According to r2SCAN+SOC, Ga₄InP₄Sb (No. 8) (remark: doubtful: it includes the strain energy of another functional's geometry) has an energy of mixing from In5P4Sb and Ga5P4Sb in the Cm structure of 7.410 meV/atom.